First-principles data

At the TASK level, a Si vacancy close to the SiO<sub>2</sub>/strained Si<sub>0.75</sub>Ge<sub>0.25</sub>(110) interface (in-plane lattice constant of Si) (depth in Si<sub>0.75</sub>Ge<sub>0.25</sub> = 6.7 Å relative to interface 1, first-shell neighbours 2×Ge, 2×Si) (remark: one site in one model; shallow levels aren't counted) shows a stable charge state at the VBM of Si<sub>0.75</sub>Ge<sub>0.25</sub> of 0.00 e and a stable charge state for the Fermi level at the Si<sub>0.75</sub>Ge<sub>0.25</sub> conduction band minimum of -2 e.

At the hybrid DFT (HSE06) level, a Si vacancy near the interface of a HfO<sub>2</sub>/SiO<sub>2</sub> bilayer on Si<sub>0.75</sub>Ge<sub>0.25</sub>(001) strained to match Si (d = 7.3 Å from interface 4 on the Si<sub>0.75</sub>Ge<sub>0.25</sub> side, lower Si<sub>0.75</sub>Ge<sub>0.25</sub> (001) face contacting SiO<sub>2</sub>, 1×Ge + 3×Si coordination) (remark: one site in one model; shallow levels aren't counted; a nearby site is lower; a lower state of another sort isn't counted; includes a wider rearrangement of the stack; the carrier is trapped on other atoms nearby) shows a stable charge state at the VBM of Si<sub>0.75</sub>Ge<sub>0.25</sub> of 1 e and a stable charge state for the Fermi level at the Si<sub>0.75</sub>Ge<sub>0.25</sub> conduction band minimum of -2 e.